We ran DFT-PBEsol on TiNi$_{7}$ (Fm$\bar{3}$m) and found that its density of states within about 0.4 eV of the Fermi energy is 1.340 states/eV per atom, its spin polarisation in the vicinity of the Fermi level is -22.56 % and its largest atomic spin magnetic moment is 0.422 Bohr magnetons.
When an iridium-on-platinum substitution (next to 6 Al, 2 Ni and 4 Pt) in Pt$_{3}$NiAl$_{2}$ (C2/m) (1-in-18 replacement) is calculated with DFT-HSE06, the density of states within about 0.4 eV of the Fermi energy is 0.288 states/eV per atom.
We ran DFT-HSE06 on ErPdBi (F$\bar{4}$3m) and found that its density of states within about 0.4 eV of the Fermi energy is 0.046 states/eV per atom, its spin polarisation in the vicinity of the Fermi level is 12.77 % and its largest atomic spin magnetic moment is 2.986 Bohr magnetons.
When a copper-on-iron substitution (6-fold site) in Fe$_{7}$Al$_{4}$Ge$_{6}$ (Im$\bar{3}$m) (1-in-14 replacement) is calculated with DFT-PBEsol, the density of states within about 0.4 eV of the Fermi energy is 0.622 states/eV per atom, the spin polarisation in the vicinity of the Fermi level is -57.06 % and the largest atomic spin magnetic moment is 1.371 Bohr magnetons.
We ran DFT-r2SCAN on a neutral N interstitial in MgRh2Ni (I-4m2) (32-atom cell) (remark: doubtful: the average over energy may be far from the value at the Fermi level itself, and can even change the other way) and found that its density of states within about 0.4 eV of the Fermi energy is 1.009 states/eV per atom.
When Ti$_{8}$AgPdZn$_{2}$ (I4/mmm) is calculated with SCAN+rVV10, the density of states within about 0.4 eV of the Fermi energy is 0.666 states/eV per atom.
We ran DFT-HSE06 on Mg2NbIn (P4/mmm) and found that its density of states within about 0.4 eV of the Fermi energy is 0.281 states/eV per atom.
We ran DFT (LDA) on a niobium-on-indium substitution in Bi2Te3-type In$_{2}$Te$_{3}$ (1-in-14 replacement) and found that its density of states within about 0.4 eV of the Fermi energy is 0.355 states/eV per atom.
We ran DFT (LDA) on a platinum-on-gold substitution (10-fold site) in Au$_{2}$Cu$_{2}$Sn (I4mm) (1-in-10 replacement) and found that its density of states within about 0.4 eV of the Fermi energy is 0.325 states/eV per atom.
When CaY$_{2}$Al$_{9}$ (R$\bar{3}$m) is calculated with DFT-PBEsol, the density of states within about 0.4 eV of the Fermi energy is 0.461 states/eV per atom.
We ran DFT-PBEsol on a zinc-on-silver substitution (site 1 of 2) in Ba$_{2}$Ag (P31m) (1-in-9 replacement) and found that its density of states within about 0.4 eV of the Fermi energy is 1.161 states/eV per atom.
We ran DFT (LDA) on Cu$_{6}$AlSn (P$\bar{6}$m2) and found that its density of states within about 0.4 eV of the Fermi energy is 0.292 states/eV per atom.